## Sc₂O₃, diffusion of interstitial Ni, bixbyite, charge state 0
HSE06 hybrid DFT results
remark: this method missed its lab check
E_mig for diffusion in three dimensions: 0.81 eV

## SiC, diffusion of interstitial Al, 4H, charge state +3
CCSD(T) embedded in RPA+ results
remark: this method missed its lab check
ΔEm for migration in the (0 0 1) plane: 2.47 eV

## GeAs₂Te₄ (R3̄m), Ge diffusion via vacancies, ion charge: 2, path: the easiest
HSE06 on a learned potential's paths results
migration barrier: 1.79 eV

## Ga2O3, Mg migration by the vacancy mechanism, β-phase, on Ga's site, paired with a vacancy of Ga, charge -4
RPA+ on r2SCAN's orbitals results
remark: The guest and the vacancy have formal charges of one sign, so they may repel, and be kept together only by the definition; this method missed its lab check
ΔEm ([0 1 0] direction): 1.94 eV

## Y₃PO₃ (C2/m), Y diffusion via vacancies, ion charge: 3, path: the easiest
r2SCAN on a learned potential's paths results
migration barrier: 1.47 eV

## TiO2 (I41/amd), La migration by the vacancy mechanism, anatase, on Ti's site, paired with a vacancy of Ti, charge -5
HSE06 hybrid DFT results
barrier to migration in the [1 0 0] direction: 2.30 eV

## Pb₂Ti₃O₈ (C2/m), Pb diffusion via vacancies, ion charge: 2, path: the easiest
HSE06 on a learned potential's paths results
migration barrier: 1.01 eV

## Al₂O₃, diffusion of interstitial Pt, corundum, charge state 0
RPA+ on r2SCAN's orbitals results
remark: r2SCAN's barrier changed by +0.32 eV from the smaller supercell to the larger, so it may not be converged in the cell's size; this method missed its lab check
E_mig for diffusion in three dimensions: 1.25 eV

## MoS₂ (P6₃/mmc), diffusion of interstitial Fe, bulk 2H, charge state +1, unpaired electrons: 3
r2SCAN meta-GGA results
ΔEm for migration in the (0 0 1) plane: 0.46 eV

## In₂O₃, diffusion of interstitial Si, bixbyite, charge state +4
HSE06 hybrid DFT results
remark: this method missed its lab check
E_mig for diffusion in three dimensions: 2.54 eV

## YF₃ (Pnma), diffusion of interstitial Pd, orthorhombic, charge state 0
HSE06 hybrid DFT results
barrier to migration in the [0 1 0] direction: 0.54 eV

## BN (P6₃/mmc), diffusion of interstitial Mg, hexagonal, charge state +2
HSE06 hybrid DFT results
ΔEm for migration in the (0 0 1) plane: 0.84 eV

## CdTe (F-43m), Sn migration by the interstitial mechanism, zinc-blende, charge +2
r2SCAN meta-GGA results
barrier to long-range migration in three dimensions: 0.81 eV

## orthorhombic antiperovskite Ba₃GeO, Ba diffusion via vacancies, ion charge: 2, path: the easiest
r2SCAN+rVV10 on a learned potential's paths results
migration barrier: 0.46 eV

## SnO₂, diffusion of interstitial Mg, rutile, charge state +2
r2SCAN meta-GGA results
remark: this method missed its lab check
ΔEm ([0 0 1] direction): 0.32 eV

## Ruddlesden-Popper Ca₂MnO₄ (I4₁/acd), diffusion of interstitial Ca, ion charge: 2, path: the easiest
HSE06 on a learned potential's paths results
migration barrier: 0.39 eV

## InGaAs2, Mn migration by the interstitial mechanism, ordered zinc-blende, charge +2, unpaired electrons: 5
r2SCAN meta-GGA results
ΔEm for migration in the (0 0 1) plane: 0.73 eV

## HfO₂, Hf diffusion via vacancies, monoclinic, charge state -4
RPA+ on r2SCAN's orbitals results
remark: not checked against measurements
activation energy for one hop over the second-shortest distance (3.42 Å): 3.11 eV

## GeO2, S migration by the vacancy mechanism, α-quartz, on O's site, paired with a vacancy of O, charge +2
r2SCAN meta-GGA results
remark: this method missed its lab check
ΔEm ([0 0 1] direction): 2.82 eV

## TaN (P6̄m2), migration of the As_N–V_N pair, WC-type
r2SCAN meta-GGA results
ΔEm for migration in the (0 0 1) plane: 5.31 eV
energy at the top of the highest solute-atom jump: 4.69 eV
upper bound on the 3D migration barrier: 8.06 eV

## ZnSe, Ge migration by the interstitial mechanism, zinc-blende, charge 0
RPA+ on r2SCAN's orbitals results
remark: this method missed its lab check
E_mig for diffusion in three dimensions: 0.55 eV

## Y2O3, S migration by the interstitial mechanism, bixbyite, charge -2
HSE06 hybrid DFT results
remark: In r2SCAN a form with the displaced host atom further from the guest, or the host further rearranged, lies up to 1.1 eV below the lowest compact form; this method missed its lab check
E_mig for diffusion in three dimensions: 1.63 eV

## ZrO₂, diffusion of interstitial Ga, monoclinic, charge state +3
HSE06 hybrid DFT results
remark: this method missed its lab check
ΔEm for migration in the (1 0 0) plane: 2.28 eV

## RbS3 (P21/c), Rb migration by the vacancy mechanism, charge: 1, path: the easiest
HSE06 on a learned potential's paths results
migration barrier: 0.44 eV